Nb3Au in Pm-3n, +0.5% (110) biaxial strain
functional: HSE06
density of states N(E) averaged over approximately EF ± 0.2 eV: 1.264 states/eV per atom
strain energy: 0.534 meV per atom
average of the two in-plane principal stresses (tension taken as positive): 1.179 GPa

BaAg2 in P6/mmm
functional: HSE06
ΔHf: -0.3 eV/atom

MgRh2O6 in P-31m
functional: MACE-MPA-0 (machine-learned potential)
softest optical mode frequency at q = 0 (negative if unstable): 130.8 cm-1

Ta2VSi2Ge in Cmmm
functional: GGA-PBEsol
V/N: 15 Å³/atom

rutile-type RuO2, -2.25% (001) biaxial strain, out-of-plane dimension fixed
functional: HSE06
remark: without LO-TO splitting
highest optical phonon frequency at Γ: 798 cm-1
lab value: unstrained RuO2 (rutile, P42/mnm): highest zone-centre phonon = 716 cm⁻¹ (single crystal, B2g, highest of Raman-active modes only, Raman scattering)

InGaSe2Te in Cm, -2.25% (001) biaxial strain
functional: optB88-vdW
calculated bandgap energy: 0.0 eV

CoNi3 in I4/mmm
functional: r²SCAN
softest optical mode frequency at q = 0 (negative if unstable): 203.8 cm-1

Al4N3P in Cm, +0.75% shear strain between [010] and [100]
functional: AM05
calculated lowest direct bandgap: 0.397 eV

NbSn2PtSe8 in P2/m, on the lattice of NbSn2PtS8
functional: r2SCAN+D3(BJ)
mean nearest-neighbor separation: 2.546 angstrom
average Se-site bond length (3 nearest neighbors): 2.595 angstrom

Na2HgCl4 in Cmmm
functional: r²SCAN
V/N: 25 Å³/atom

V6AgNi in Pm-3
functional: HSE06
softest optical mode frequency at q = 0 (negative if unstable): -56.86 cm-1

CsOsF6 in R-3
functional: vdW-DF-cx
V/N: 18 Å³/atom

BiSBr in P3m1
functional: r2SCAN+D3(BJ)
volumetric mass density: 5.946 g/cm^3
mean nearest-neighbor separation: 2.832 angstrom
lattice parameter a: 4.054 angstrom
unit cell dimension c: 6.297 angstrom
average Bi-site bond length (3 nearest neighbors): 2.724 angstrom
lab value: BiSBr (Pnma): density = 6.83 g/cm³ (298 K, X-ray)

Ta2NbWCu2 in Cmmm
functional: GGA-PBEsol
softest optical mode frequency at q = 0 (negative if unstable): 44.30 cm-1

Pb2Ge2STe3 in R3m
functional: GGA-PBEsol
remark: doubtful
direction-averaged hole mass mh (harmonic mean): 0.103 mₑ

SrMg5P4 in P-3m1
functional: r2SCAN+SOC
calculated lowest direct bandgap: 2.401 eV

Ta3Nb5Au2 in Amm2, at 2 GPa
functional: N12
density of states N(E) averaged over approximately EF ± 0.2 eV: 0.901 states/eV per atom

TaPt2S3TeSe2 in Cm
functional: r2SCAN+D3(BJ)+SOC
remark: doubtful: it includes the strain energy of another functional's geometry
ΔHf: -0.6 eV/atom

Ga3AlN3Sb in R3m
functional: GGA-PBEsol
softest optical mode frequency at q = 0 (negative if unstable): 104.3 cm-1

Nb3Rh in Pm-3n, +2% biaxial strain in the (111) plane
functional: GGA-PBEsol
density of states N(E) averaged over approximately EF ± 0.2 eV: 0.807 states/eV per atom
strain energy: 11.57 meV per atom
average of the two in-plane principal stresses (tension taken as positive): 5.339 GPa

MnGaP2O8 in C2, lattice fixed to that of AlGaP2O8
functional: r²SCAN
remark: without LO-TO splitting
highest optical phonon frequency at Γ: 1150 cm-1

ScCdPd4 in F-43m
functional: r²SCAN
calculated bandgap energy: 0.0 eV

Rh3CuIn4 in P4/mmm
functional: GGA-PBEsol
softest optical mode frequency at q = 0 (negative if unstable): 59.62 cm-1

Cu3As2O8 in P-1
functional: HSE06
remark: not the ground state
maximum local spin moment: 0.788 μB

MgZn2O3 in I4/mmm, under 6 GPa
functional: r²SCAN
V/N: 9 Å³/atom

YCu3Ga2 in Cmmm
functional: OFR2
density of states N(E) averaged over approximately EF ± 0.2 eV: 0.349 states/eV per atom

Mg2PdNi in P4/mmm
functional: rMS-RPBEl
remark: doubtful
⟨vF⟩: 6.072 10⁵ m/s

NaAgS in P4/nmm
functional: mBEEF
remark: doubtful: the cell isn't fully relaxed
direction-averaged hole mass mh (harmonic mean): 0.519 mₑ

Ba2GaBiO6 in Fm-3m
functional: GGA-PBEsol
ΔHf: -2.1 eV/atom

Hf2MoAg in P4/mmm
functional: GGA-PBEsol
resistivity ρ at 300 K: 22 μΩ cm

AlB2-type ZrB2 in P6/mmm, -1% biaxial strain in the (10-10) plane
functional: GGA-PBEsol
remark: without LO-TO splitting
highest optical phonon frequency at Γ: 815 cm-1

PtRh2 in Cmcm
functional: HSE06
calculated bandgap energy: 0.0 eV